Simulation summary

SnGe2O6 (C2/c), (110) surface | r2SCAN+rVV10 | specific surface energy: 1.08 J m-2
Ba2TaN3 (C2/c) | r2SCAN, at 300 K with vibrations | vibrationally corrected r²SCAN volume at room temperature: 20.51 Å³/atom